DFT results

compound  space group  system  theory  remark  result
monoclinic YSc$_2$AlN$_4$  Cm  -  revPBE  doubtful: it includes the strain energy of another functional's geometry  energy of formation -1.61 eV/atom
tetragonal TaSiAs  P4/nmm  -  GGA-PBE  -  density of states within about 0.2 eV of the Fermi level 0.253 states/eV per atom
orthorhombic Ti$_3$MoSi$_3$Ge  Pmm2  Si-site Ga (Ga$_\text{Si}$) (site 3 of 3), doped with 8.33% gallium, biaxially strained by -2.4% in the ordered crystal's own (001) plane  GGA-PBE  -  density of states within about 0.4 eV of the Fermi level 0.639 states/eV per atom
Pb2SSe  P4/nmm  (100) surface, 6.4 Å film  LDA  -  electron affinity 4.22 eV